Calculated properties

hybrid DFT (HSE06) predicts that a Ta-on-Ga substitution in CuAu-I Ga0.5Al0.5As (ordered alloy) has a zero phonon line (electron capture at charge +1) of 1.02 eV, a relaxation energy (electron capture at charge +1) of 0.13 eV, a mean phonon energy (electron capture at charge +1) of 34 meV, a lower bound on the Huang Rhys factor (electron capture at charge +1) of 3.8, a classical barrier to nonradiative capture (electron capture at charge +1) of 1.56 eV and an emission peak if radiative (electron capture at charge +1) of 0.89 eV.
hybrid DFT (HSE06) gives a C-on-Se substitution in cadmoselite (CdSe) a zero phonon line (electron capture at charge 0) of 0.86 eV, a relaxation energy (electron capture at charge 0) of 0.44 eV, a mean phonon energy (electron capture at charge 0) of 22 meV, a lower bound on the Huang Rhys factor (electron capture at charge 0) of 20.3, a classical barrier to nonradiative capture (electron capture at charge 0) of 0.10 eV and an emission peak if radiative (electron capture at charge 0) of 0.42 eV.